compound  space group  method  remark  lowest zone-centre optic mode frequency (negative when imaginary) [1/cm]
HfCrRuAl  F-43m  DFT (PBEsol)  -  194.4
Ba2Sr8Mg  C2/m  PET-MAD-S 1.6 (machine-learned potential)  -  38.12
SrCo2PAs  I4mm  MACE-MPA-0 (machine-learned potential)  -  101.3
BaLa2Co  P-3m1  MACE-MPA-0 (machine-learned potential)  -  16.34
BeZn2STe2  P6_3mc  DFT (PBEsol)  -  29.09
Ni4Cu3Al  I4/mmm  EAM (force field)  doubtful: it relaxed to a cell whose proportions differ from the given one's by over 8%  130.6
Ti4CN3  P2/c  MACE-MPA-0 (machine-learned potential)  -  170.6
ordered K0.5Na0.5TlO  Cm  DFT (PBEsol)  -  52.52
MgLaY  I4mm  DFT (PBEsol)  -  97.44
Ba3Ag5  Cmcm  MACE-MPA-0 (machine-learned potential)  -  23.16
ScHf2Rh4Zn  R-3m  MACE-MPA-0 (machine-learned potential)  -  73.99
Ra2SrPo3  P-3m1  DFT (PBEsol)  -  41.57